Q: What does MACE-MPA-0 (machine-learned potential) give for a neutral iron-on-platinum antisite (FePt) (next to 6 Fe, 2 Ni and 4 Pt) in Fe5Pt6Ni (Cmmm, no. 65) (36-atom cell, from the pure elements)?
A: The defect formation enthalpy ΔH_f is 0.53 eV.

Q: What does HSE06 give for a neutral titanium vacancy (VTi) (site 1 of 3) in ordered Hf0.625Ti0.375C (P1, no. 1) (48-atom cell, from the pure elements) (remark: doubtful: it includes the strain energy of another functional's geometry)?
A: The defect formation enthalpy ΔH_f is 10.65 eV.

Task: estimate the r2SCAN+rVV10 result for a neutral hydrogen interstitial (H_i) in ordered Cd0.4Zn0.6Te (Cm, no. 8) (30-atom cell, from the pure elements) (remark: doubtful: it includes the strain energy of another functional's geometry).
Answer: defect formation enthalpy ΔH_f 1.96 eV

Q: What does MS1 give for a neutral vanadium vacancy (Vac_V) in LaV2Si2C (P4/mmm, no. 123) (24-atom cell, from the pure elements) (remark: doubtful: it includes the strain energy of another functional's geometry)?
A: The defect formation enthalpy ΔH_f is 3.45 eV.

Task: estimate the HSE06 result for a neutral Al vacancy in Cu4Al3 (R-3) (28-atom cell, Cu-rich) (remark: doubtful: it includes the strain energy of another functional's geometry).
Answer: defect formation enthalpy ΔH_f 0.04 eV

Q: What does PBEsol give for a neutral nickel-on-iron antisite (NiFe) in Fe2Ni7 (P-62m, no. 189) (27-atom cell, Ni-rich)?
A: The defect formation enthalpy ΔH_f is 0.26 eV.

Q: What does OFR2 give for a neutral cobalt vacancy (VCo) in NbCoAl5 (P4/mmm, no. 123) (28-atom cell, from the pure elements) (remark: doubtful: it includes the strain energy of another functional's geometry)?
A: The defect formation enthalpy ΔH_f is 2.03 eV.

Task: estimate the rev-vdW-DF2 result for a neutral tungsten-on-tin antisite (WSn) (next to 5 S and 1 Se) in WSn3S5Se3 (Cm, no. 8) (24-atom cell, from the pure elements) (remark: doubtful: it includes the strain energy of another functional's geometry).
Answer: defect formation enthalpy ΔH_f -0.85 eV

Q: What does PBEsol give for a neutral Y interstitial in Y2RuPt3Ga4 (P-4m2) (30-atom cell, from the pure elements)?
A: The defect formation enthalpy ΔH_f is 2.51 eV.

Q: What does rVV10 give for a neutral silver-on-magnesium antisite (AgMg) (next to 4 Ag, 3 Ga and 7 Mg) in Mg6Ag2Ga (P-3m1, no. 164) (36-atom cell, from the pure elements) (remark: doubtful: it includes the strain energy of another functional's geometry)?
A: The defect formation enthalpy ΔH_f is 0.25 eV.

Task: estimate the r2SCAN result for a neutral Fe-on-Mn antisite in MnFeCo2Ni4 (P4mm) (32-atom cell, from the pure elements).
Answer: defect formation enthalpy ΔH_f 0.11 eV

Task: estimate the r2SCAN result for a neutral sulfur vacancy (VS) (next to 1 Co and 3 Ni) in FeCoNi4S8 (I-4m2, no. 119) (28-atom cell, from the pure elements).
Answer: defect formation enthalpy ΔH_f 2.36 eV